First-principles data

Crystal, Space group, Functional, Remark, E_form [eV/atom]
BBr₂MgO₃RbZn, R3, mBEEF, -, -2.3
NiS6F2, C2/m, optB88-vdW, -, -0.7
Cu₆IrPtRh₄, Cm, HSE06, -, 0.1
Ca2FeN2, C2/m, vdW-DF, not the ground state; doubtful: it includes the strain energy of another functional's geometry, -1.0
AgAl₂LiSe₃Te, P1, r²SCAN+SOC, doubtful: it includes the strain energy of another functional's geometry, -0.9
Ba₄BrIP₂, P2/m, PET-OMat-S (machine-learned potential), -, -1.6
Al₃CN₃Si, Pm, r²SCAN+D4, doubtful: it includes the strain energy of another functional's geometry, -1.4
O₆PbSrTi₂, Pmm2, LDA, doubtful: it includes the strain energy of another functional's geometry, -3.1
HfMoSi, Ima2, PBEsol, -, -0.6
LaNaS₂, R3m, RPA@r²SCAN, -, -2.1
CsLiNaP, R3m, RPA@r²SCAN, -, -0.5
Nb2Ta2CN3, Pm, PBEsol, -, -1.1
NiAu8, I4/mmm, PET-OMat-S (machine-learned potential), -, 0.0
Co₂NiSn₂, P3m1, r2SCAN, -, 0.1
AgInSc, Amm2, PET-OMat-S (machine-learned potential), -, -0.3
Br₆SeTl₂, I4/m, PBEsol, -, -0.6